First-principles data

Compound; System; Functional; Remark; Minimum Zn–O bond length [angstrom]; Maximum bond distance r_max(Zn–O) [angstrom]; Zn–Cl bond length to the adsorbate [angstrom]
pristine am-InGaZnO4 surface; "surface Zn atom (bonded to 3 O, and to Cl of the adsorbate; 1.7 Å below the adsorbate-free surface's top heavy atom) beside intact adsorbed SiMe3Cl, coverage 0.86 per nm²"; r2SCAN+rVV10; "one small patch, and a learned potential made the glass; at best metastable, as a reacted form is lower"; 1.89; 2.00; 2.39